We ran r²SCAN on polar o-ZrO2 co-doped on the cation sublattice with La (12.5%) and Mo (6.25%) (cell and ions relaxed to zero stress, single Zr26La4Mo2O64 SQS cell) (remark: not checked against measurements; uncertain, as one strain is very soft) and found that its Hill bulk modulus is 125 GPa and its Hill shear modulus is 68 GPa.
When polar orthorhombic Hf0.5Zr0.5O2 doped with 3.12% Sr (cation-site basis) with both compensating (1.56%) and uncompensated (1.56%) vacancies on the O sites (cell and ions relaxed to zero stress, single Zr16Hf15SrO62 SQS cell) is calculated with r²SCAN (remark: not checked against measurements), the Hill bulk modulus is 204 GPa and the Hill shear modulus is 100 GPa.
When t-ZrO2:Tm (P42/nmc) with 6.25% Tm on the cation sublattice and 1.56% charge-compensating V_O on the O sublattice (cell and ions relaxed to zero stress, single Zr30Tm2O63 SQS cell) is calculated with r2SCAN+rVV10 (remark: not checked against measurements), the Hill bulk modulus is 194 GPa and the Hill shear modulus is 78 GPa.
When tetragonal (P42/nmc) ZrO2 with Tb on 18.8% of the cation sites and compensating vacancies on 4.69% of the O sites (stress-free, one quasi-random Zr26Tb6O61 cell) is calculated with r2SCAN+rVV10 (remark: not checked against measurements; the tetragonal cell is distorted, and is tetragonal only on average; nearer to cubic than to tetragonal), the Hill bulk modulus is 188 GPa and the Hill shear modulus is 65 GPa.
We ran r2SCAN+rVV10 on aluminum–gadolinium co-doped tetragonal HfO2 (P42/nmc), on 6.25% and 6.25% of cation sites respectively, with 3.12% of O sites vacant as compensation (cell and ions relaxed to zero stress, single Hf28Al2Gd2O62 SQS cell) (remark: not checked against measurements; the tetragonal cell is distorted, and is tetragonal only on average) and found that its Hill bulk modulus is 218 GPa and its Hill shear modulus is 79 GPa.
When tetragonal P42/nmc ZrO2 with Sc substituting 6.25% of the cation sites and Cl substituting 3.12% of the anion sites (cell and ions relaxed to zero stress, single Zr30Sc2O62Cl2 SQS cell) is calculated with r2SCAN+rVV10 (remark: not checked against measurements; the tetragonal cell is distorted, and is tetragonal only on average), the Hill bulk modulus is 177 GPa and the Hill shear modulus is 55 GPa.
When polar Pca2₁ HfO2 containing Ho on 12.5% of cation sites together with compensating O-site vacancies on 3.12% of O sites (cell and ions relaxed to zero stress, single Hf28Ho4O62 SQS cell) is calculated with HSE (remark: not checked against measurements), the Hill bulk modulus is 203 GPa and the Hill shear modulus is 93 GPa.
When polar o-HfO2 co-doped on the cation sublattice with Si (3.12%) and Ce (3.12%) (cell and ions relaxed to zero stress, single Hf30SiCeO64 SQS cell) is calculated with r²SCAN (remark: not checked against measurements; uncertain, as one strain is very soft), the Hill bulk modulus is 195 GPa and the Hill shear modulus is 100 GPa.
We ran r2SCAN+rVV10 on polar o-Hf0.5Zr0.5O2 co-doped on the cation sublattice with La (3.12%) and P (3.12%) (cell and ions relaxed to zero stress, single Hf15Zr15LaPO64 SQS cell) (remark: not checked against measurements) and found that its Hill bulk modulus is 202 GPa and its Hill shear modulus is 99 GPa.